Simulation summary

DFT-r2SCAN gives Si$_{5}$S$_{6}$ in #12 ([100] axis strained by +1.6%, remaining dimensions unchanged) an average DOS within approximately ±0.4 eV of the Fermi level of 0.283 states/eV per atom, a strain energy of 0.880 meV/atom and a tension-positive uniaxial stress of 1.014 GPa.